We ran r2SCAN on Au on Al's site in InAlP2 (P-4m2) (remark: this charge state isn't settled) and found that its distance between Au and its nearest neighbor P in the -2 charge state is 2.45 Å and its gold displacement from the lattice site in the -2 charge state is 0.02 Å. We ran r2SCAN on Au on Al's site in GaAl3P4 (P-43m) (an ordered alloy) (remark: this charge state isn't settled) and found that its distance between Au and its nearest neighbor P in the 0 charge state is 2.41 Å and its gold displacement from the lattice site in the 0 charge state is 0.11 Å.